Calculated properties

When SnAu3Cu2 in P1, triclinic is calculated with PET-OMAD-S (machine-learned potential), the heat of formation is 0.0 eV per atom.